DFT results

## α-germanium(IV) nitride, (0001)-plane biaxial strain: +2%
DFT (r2SCAN) results
average volume per atom: 12.8 Å³ per atom

## rhombohedral ordered ZnS₀.₂Se₀.₈ (space group R3m)
PBE+D3(BJ) results
electron effective mass: 0.12 m₀

## trigonal MgCoO₂ (space group P3m1)
PET-OMat-S (machine-learned potential) results
remark: not the ground state
modulus of rigidity (Hill average): 35.71 GPa
VRH-averaged elastic modulus E: 97.45 GPa
stiffness matrix element C11: 177.6 GPa
stiffness matrix element C12: 106.1 GPa
stiffness matrix element C13: 93.37 GPa
stiffness matrix element C33: 146.8 GPa

## tetragonal NaTlZn₂H₆ (space group P4/mmm), at p = 5 GPa
DFT (r2SCAN) results
density of electronic states g(E) within roughly 0.2 eV on either side of the Fermi level: 0.060 states/eV per atom